DFT results

r²SCAN-L gives Hf₄PtAu₇Al₄ in #216 (pair in the far arrangement) (remark: doubtful: it includes the strain energy of another functional's geometry) an interaction energy of the pair (negative for attraction) of 0.273 eV.
rVV10 gives Nb₂Sn₄S₆Se₅Cl in #156 (pair in the far arrangement) an interaction energy of the pair (negative for attraction) of 0.303 eV.
SOGGA predicts that La₃NiInSbS₆ in #1 (pair in the far arrangement) (remark: doubtful: it includes the strain energy of another functional's geometry) has an interaction energy of the pair (negative for attraction) of -2.645 eV.
HSE06 hybrid DFT predicts that IrPt11Ag4 in P4/mmm (middle pair) (remark: doubtful: it includes the strain energy of another functional's geometry) has an interaction energy of the pair (negative for attraction) of 0.142 eV.